DFT results

* monoclinic Er5Mo2O12 in C2: r2SCAN+U V/N 12.8 Å³ per atom